Simulation summary

amorphous HfO₂ film surface with an areal OH density of 6.7/nm², reaction O-H* + HfCp(NMe2)3 → O-Hf(C5H5)(NMe2)2* + HNMe2 (HfCp(NMe2)3 = (cyclopentadienyl)tris(dimethylamido)hafnium) at a full inhibitor layer of 1,2,4-triazole (bound by triazole + OH* → C2H2N3* + H2O; 4.2 per nm²), less one molecule per cell,, 1.19 nm² cell | optB88-vdW//r2SCAN+rVV10 (remark: not checked against measurements; a surface atom is drawn up, over an unknown barrier; one patch of a glass that a learned potential made) | reaction energy to the adsorbed products, relative to the separated reactants -1.35 eV | net reaction energy with reactants and products at infinite separation -0.81 eV
amorphous SiO2 with 4.1 OH per nm², reaction O-H* + Mo(NMe2)4 → O-Mo(NMe2)3* + HNMe2 (Mo(NMe2)4 = tetrakis(dimethylamido)molybdenum) at a full inhibitor layer of bis(dimethylamino)dimethylsilane (bound by SiMe2(NMe2)2 + H* → SiC4H12N* + C2H7N; 2.1 per nm²), 1.45 nm² cell | r2SCAN+rVV10 (remark: not checked against measurements; one patch of a glass that a learned potential made; the slab has a lower form) | reaction energy to the adsorbed products, relative to the separated reactants -0.26 eV | net reaction energy with reactants and products at infinite separation 0.27 eV
clean Ru(0001), reaction Ru(tmm)(CO)3 → Ru(tmm)(CO)2* + CO* (Ru(tmm)(CO)3 = tricarbonyl(trimethylenemethane)ruthenium) at a full inhibitor layer of benzenethiol (bound by PhSH → C6H5S* + ½ H2; 1.9 per nm²), less one molecule per cell,, 1.57 nm² cell | r2SCAN+rVV10 (remark: not checked against measurements; the inhibitors move aside, over an unknown barrier) | reaction energy to the adsorbed products, relative to the separated reactants -3.83 eV
clean (100)-oriented TiN surface, reaction [C4H9S]* + GaCl3 → Cl* + [C4H9S]GaCl2 at a full inhibitor layer of butanethiol (bound by BuSH → C4H9S* + ½ H2; 5.6 per nm²), less one molecule per cell,, 1.78 nm² cell | r2SCAN+rVV10 (remark: not checked against measurements; in the adsorbed product the ligand only bridges to the surface; the reference layer relaxed to a lower form) | reaction energy to the adsorbed products, relative to the separated reactants -1.31 eV